Simulation summary

gas-phase reaction B(NHMe)3 → B(NHMe)2 + NHMe by a collision-limit estimate on CCSD(T)//PBE0-D3(BJ) (remark: not checked against measurements) => log10 of an upper bound on the high-pressure rate constant in s⁻¹ (200 °C) -34.2, log10 of an upper bound on the high-pressure rate constant in s⁻¹ (300 °C) -24.7, log10 of an upper bound on the high-pressure rate constant in s⁻¹ (400 °C) -18.1
the gas-phase dissociative ionization e⁻ + MoO2I2 → MoOI2 + O⁺ + 2 e⁻ by r2SCAN-D4//ωB97X-D3(BJ) (remark: not checked against measurements) => thermochemical threshold energy at 0 K 20.02 eV
Ti(HN(CH3)2)(N(CH3)2)CpN adsorbed on N/Ti-terminated TiN(100) by rev-vdW-DF2 (remark: this method missed its lab check; some starts fell apart, so it may be short-lived) => formation energy (against Ti(s), CH4(g), NH3(g) and H2(g)) 6.56 eV
Al on Si's site with added H near the interface of nitrided SiO2 on the polar faces of 4H-SiC, 3.1 Å into the 4H-SiC from interface 1, the Si face, (0001), of 4H-SiC against nitrided SiO2 by HSE06 (remark: one site in one model; not checked against measurements) => binding energy (positive if bound) relative to a free H atom (charge 0 before and after) 3.21 eV, binding energy (positive if bound) relative to a free H atom (Fermi level at the VBM of 4H-SiC) 3.21 eV, binding energy (positive if bound) relative to a free H atom (Fermi level at mid-gap of 4H-SiC) 1.85 eV, binding energy (positive if bound) relative to a free H atom (Fermi level at the CBM of 4H-SiC) 0.28 eV
zinc blende AlN with Gd on 4.17% of the cation sites, stress-free, one quasi-random Al46Gd2N48 cell by r2SCAN+rVV10 => effective coordination number of Al 4.0, mean bond length of Al 1.896 Å, effective coordination number of Gd 4.0, mean bond length of Gd 2.199 Å, effective coordination number of N 3.9, mean bond length of N 1.899 Å
bcc W(110)/Cl/bcc W(110) junction with 12.3 Cl atoms per nm², listed from the bottom up, close-packed rows parallel by LAK + Landauer transport (remark: the same calculation in r2SCAN missed its lab check on sharp joins of pure metals; an idealized interface; a lower structure may exist) => specific resistance 128 fΩ m², mean electron reflection probability 98.9 %, Landauer conductance per area 0.007710 ×10¹⁵ S/m²
amorphous Si3N4 with 4.3 NH2 and 4.3 NH per nm², (cyclopentadienyl)tris(dimethylamido)hafnium adsorbed on a full inhibitor layer of acetylacetone (enol) (bound by Hacac + NH2* → C5H7O2* + NH3; 3.4 per nm²), less one molecule per cell,, 1.16 nm² cell by r2SCAN+rVV10 (remark: one patch of a glass that a learned potential made; the slab has a lower form) => shortest distance from the molecule's N to an inhibitor's H 2.50 Å, height of the precursor's Hf above the undisturbed layer's top heavy atom 2.0 Å, net Bader charge of the adsorbed molecule 0.02 e
In-Ga-Zn oxide (amorphous, 1:4:1 metal atomic ratio), O atom (bonded to 1 In, 1 Ga and 2 Zn; 3.36 Å from the defect) at an O vacancy holding one H (charge -1; as H on metal; the missing O was bonded to 3 Ga; nearest metals Ga at 1.5 Å, Ga at 1.6 Å, Ga at 2.1 Å, Ga at 2.7 Å and Ga at 3.4 Å) by LAK on r2SCAN geometries (remark: such values missed their lab check; a learned potential made the glass; metals trap two of the electrons, and in HSE06 such forms are almost never as stable as charge +1) => quadrupole coupling C_Q of ¹⁷O -1.84 MHz
gaseous Si(NHMe), name: (methylamido)silicon by r2SCAN-D4//ωB97X-D3(BJ) (remark: not checked against measurements; a ground state's spin is unsure; the ion is at best metastable) => adiabatic electron affinity 0.20 eV, anion vertical detachment energy 0.44 eV
wurtzite ZnO containing 8.33 at.% calcium relative to total cations, (0001) film at 0% biaxial strain, one quasi-random Zn44Ca4O48 cell by PBEsol (remark: not checked against measurements) => longitudinal sound speed along c at open circuit 6.13 km/s
fcc scandium dihydride, r2SCAN structure by r2SCAN => ballistic conductance per area (across the (001) plane) 0.543 ×10¹⁵ S/m², ballistic conductance per area (across the (110) plane) 0.587 ×10¹⁵ S/m², ballistic conductance per area (across the (111) plane) 0.621 ×10¹⁵ S/m²
α-quartz silica (P3_221), Fe-for-Si substitution, charge 0, spin 2, about C2 symmetry, nucleus: O with 2 Si at 1.61 Å, 3.97 Å from the atom with the most spin, mean of 2 alike by DD-PBE0 on HSE06 geometries => isotropic ¹⁷O hyperfine coupling a -0.35 MHz, axial ¹⁷O hyperfine coupling b (A∥ = a + 2b) -0.21 MHz, quadrupole coupling eQVzz/h of ¹⁷O -5.44 MHz, net spin on the atom (in its Voronoi cell) 0.000 electrons
amorphous In-Ga-Zn oxide (In:Ga:Zn = 2:1:3), O vacancy (charge +1; the missing O was bonded to 1 In and 2 Zn; nearest metals In at 1.4 Å, Zn at 2.5 Å, Zn at 2.8 Å, In at 3.0 Å and Zn at 3.2 Å) by LAK on r2SCAN geometries (remark: not checked against measurements; a learned potential made the glass; this form is never the stable one in HSE06) => standard deviation of the whole ESR pattern from In, Ga and H hyperfine splittings 430.7 mT, standard deviation of the whole ESR pattern from In, Ga and H hyperfine splittings (without the nucleus that adds most) 7.1 mT, participation ratio of the spin (as a share of a cell of about 160 atoms) 0.038
cubic STO, Co-for-Ti substitution by r2SCAN => Bader charge of the Co atom (defect charge +2) 1.82 e, Bader charge of the Co atom (defect charge +1) 1.77 e, Bader charge of the Co atom (defect charge 0) 1.69 e, Bader charge of the Co atom (defect charge -1) 1.52 e, Bader charge of the Co atom (defect charge -2) 1.42 e, Bader charge of the Co atom (defect charge -3) 1.24 e
amorphous HfO2 with a starting OH coverage of 6.7 nm⁻² and an adsorbed HF loading of 6.7 nm⁻², 1.20 nm² cell by r2SCAN+rVV10 (remark: a rebuilt layer, which a real surface needn't reach; one patch of a glass that a learned potential made) => mean Bader charge before the modification (surface O bonded to 1 H of the added atoms) -1.34 e, mean Bader charge after the modification (surface O bonded to 1 H of the added atoms) -1.29 e, mean length of the intact back bonds to Hf before the modification (surface O bonded to 1 H of the added atoms) 2.162 Å, mean length of the intact back bonds to Hf after the modification (surface O bonded to 1 H of the added atoms) 2.277 Å
gaseous SiHF2Br, name: bromodifluorosilane by ωB97M-V//ωB97X-D3(BJ) => change in the cation's energy on relaxing from the neutral's geometry -0.51 eV
reaction Ru(dmpd)2(g) + 3/2 (CH3)3CNH2(g) → Ru(s) + 37/4 C2H4(g) + 3/2 HCN(g), dmpd: 2,4-dimethylpentadienyl by RPBE//rev-vdW-DF2 (remark: this method missed its lab check, putting depositions too far uphill) => electronic reaction energy 6.01 eV, reaction free energy with each gas at 1 bar (200 °C) -1.39 eV, reaction free energy with each gas at 1 bar (300 °C) -2.77 eV, reaction free energy with each gas at 1 bar (400 °C) -4.13 eV
reduced-density amorphous InGaZnO4 (ρ = 4.75 g cm⁻³), O atom (bonded to 1 In and 2 Ga; 1.83 Å from the defect) at an O vacancy (charge +2; the missing O was bonded to 2 In and 1 Ga; nearest metals Ga at 1.7 Å, In at 2.5 Å, In at 2.7 Å, Zn at 3.1 Å and In at 3.4 Å) by r2SCAN (remark: not checked against measurements; a learned potential made the glass; without the cell's charged background, about 0.2 eV higher per unit of positive charge; with the core hole its sign may differ) => initial-state O 1s binding-energy shift (relative to its element's mean in the defect-free film) 0.35 eV, initial-state O 1s binding-energy shift (relative to the same atom without the defect) 0.21 eV
the reaction Mo(CH2CHCH2)4(g) + 2 chd(g) → Mo(s) + 2 C6H6(g) + 4 CH3CHCH2(g), chd: 1,3-cyclohexadiene by rev-vdW-DF2 (remark: this method missed its lab check, putting depositions too far uphill) => electronic reaction energy -2.48 eV, reaction free energy with each gas at 1 bar (200 °C) -5.41 eV, reaction free energy with each gas at 1 bar (300 °C) -5.99 eV, reaction free energy with each gas at 1 bar (400 °C) -6.55 eV
nitrided SiO2 on Si(110), Si dangling bond (backed by three Si, a centre of the Pb family) near the interface, 1.0 Å into the Si from interface 2 by TASK (remark: one site in one model; shallow levels aren't counted) => stable charge with the Fermi level at the VBM of Si 0.00 e, stable charge with the Fermi level at the CBM of Si -1 e
interstitial H in a non-crystalline In-Ga-Zn mixed oxide (In:Ga:Zn = 1:1:2 by moles of metal), mean over samples, Fermi level at the conduction band minimum, against ½H2 by HSE06 (remark: a learned potential made the glass; not checked against measurements) => formation energy at the most stable site (charge +1) -0.99 eV, formation energy at the most stable site (charge -1, counting only the hydride at -1) 0.62 eV
Sc3Cu4Ge4 (Immm), r2SCAN structure, axes a < b < c by LAK => product ρλ of resistivity and mean free path (constant mean free path, along a) 23.1 ×10⁻¹⁶ Ω m², product ρλ of resistivity and mean free path (constant mean free path, along b) 26.8 ×10⁻¹⁶ Ω m², product ρλ of resistivity and mean free path (constant mean free path, along c) 47.8 ×10⁻¹⁶ Ω m², product ρλ of resistivity and mean free path (constant mean free path, from the conductivity's mean over directions) 29.6 ×10⁻¹⁶ Ω m²
an isolated pair of neutral Si and Mn atoms, lowest electronic state found, head-on collision, by centre-of-mass energy by scalar-relativistic r2SCAN (remark: not checked against measurements) => distance of closest approach (at 1000 eV) 0.4463 Å, distance of closest approach (at 3000 eV) 0.2945 Å
isolated Ir adatom on free-standing 1H-phase monolayer MoS2 with one S vacancy in the top surface, strained biaxially by +4% (tensile), where it lands from above by r2SCAN+rVV10 (remark: this method missed its lab check) => height above the sheet's mid-plane 1.60 Å
4H-silicon carbide (P6_3mc), pair made of a Si-on-C antisite defect and a F interstitial defect, 4H polytype, charge +1, Cs symmetry, local vibrational mode: the 2nd highest of 2, in a phonon gap by RPBE at r2SCAN's lattice (remark: its lab check passed, but had no case like this) => harmonic wavenumber 665 cm-1
CuAl (C2/m), Cu_Al-V_Al pair, cell with β = 125° by RPBE + transition-state theory with r2SCAN vibrations (remark: the same calculation in r2SCAN missed its lab check on diffusion in compounds; its lowest form is Cu vacancy plus 2 × Cu on Al's site; a lower path may exist; the path runs obliquely to this direction) => log10 of the defect's own diffusion coefficient in cm²/s at 300 °C (along c) -12.5
lone Na adatom on a suspended 1H-MoS2 sheet, one layer thick, with a 21.8° tilt boundary of pentagons and heptagons with S-S bonds by rev-vdW-DF2 on r2SCAN+rVV10 geometries (remark: not checked against measurements) => barrier to pass through the sheet from where it lands 3.13 eV
the aqueous conversion of [Ba(C2H4O7P2)(H2O)6]²⁻ (distorted capped square antiprismatic, singlet, ligand bound by 3 phosphoryl O, protonated at alcohol O) to [Ba(C2H4O7P2)(H2O)5]²⁻ (dodecahedral, singlet, ligand bound by 3 phosphoryl O, protonated at alcohol O), balanced by liquid water; ligand, in any protonation state: 1-hydroxyethane-1,1-diphosphonate by r2SCAN-D4/SMD//B3LYP-D4 with no outer waters (remark: not checked against measurements) => standard Gibbs energy change at 25 °C 13.4 kJ/mol
gas-phase reaction AlH2(vinyl) → AlH2 + vinyl by PBE0-D3(BJ) (remark: not checked against measurements) => bond dissociation enthalpy at 298 K 365.3 kJ/mol, reaction entropy at 298 K and 1 bar 159 J/(mol K)
In-Ga-Zn oxide (amorphous, 5:1:3 metal atomic ratio), O atom (neighbours Ga at 1.88 Å (which has 3 O), Ga at 1.91 Å (4 O), Zn at 2.10 Å (5 O), In at 2.33 Å (5 O); 2.9 Å from the defect) at an O vacancy (charge +1; the missing O was bonded to 1 Ga and 2 Zn; nearest metals Ga at 1.8 Å, Zn at 2.0 Å, Zn at 2.2 Å, In at 2.9 Å and Ga at 3.4 Å) by HSE06 on r2SCAN geometries (remark: not checked against measurements; a learned potential made the glass; this form is never the stable one in HSE06) => isotropic ¹⁷O hyperfine coupling -34.2 MHz, principal ¹⁷O hyperfine value (smallest in size) -26.5 MHz, principal ¹⁷O hyperfine value (middle in size) -26.8 MHz, principal ¹⁷O hyperfine value (largest in size) -49.2 MHz
Fe–Cu pair (neutral atoms, isolated), lowest electronic state found, head-on collision, by centre-of-mass energy by scalar-relativistic CCSD(T) (remark: not checked against measurements) => distance of closest approach (at 3000 eV) 0.3737 Å
gaseous PbO, name: lead monoxide by ωB97X-D3(BJ) => Hirshfeld charge on the Pb atom 0.52 e, Hirshfeld charge on the O atom -0.52 e